DFT results

compound, symmetry, theory, heat of formation [eV atom⁻¹], expt.
CsLu₂BiSe₆, "Cm, No. 8", HSE06+D3, -1.37, -
Cs₂TlBr₃, "P-3m1, No. 164", GGA-PBE, -1.44, -
CuMnP₂Se₆, "C2, No. 5", r2SCAN+rVV10, -0.32, -
Cr₂TaNbO₈, "P2, No. 3", r²SCAN, -2.73, -
AgTe, "Pbca, No. 61", GGA-PBE, -0.04, -
Cr2S2BrCl, P3m1, r2SCAN+rVV10, -1.15, -
Rb₂Ga₄O₇, "P-1, No. 2", r²SCAN, -1.99, -
Lu₃AlO₆, "Cmc2₁, No. 36", GGA-PBE, -3.37, -
SrI₂, "Pnma, No. 62", vdW-DF3-opt2, -1.74, SrI2 (Pbca): formation enthalpy = -135.5 kcal/mol (298 K)
RbNaO, "P4/nmm, No. 129", r2SCAN+rVV10, -1.27, -
Co2Ni, Immm, r²SCAN, 0.02, -
VS, "Cmcm, No. 63", r²SCAN, -1.31, "VS (B8, P63/mmc): formation enthalpy = -188 kJ/mol (298 K)"
Zr₃OS, "Cmcm, No. 63", GGA-PBE, -1.63, -
hexagonal TaB₂, -, r²SCAN, -0.68, "formation enthalpy = -209.2 kJ/mol, or -0.7227 eV/atom (hexagonal, 298 K)"
ScSiB, Imma, r²SCAN, -0.61, -
PdCl2, C2/m, HSE06+D3, -0.64, PdCl2 (phase not stated): formation enthalpy = -199 kJ/mol (298 K)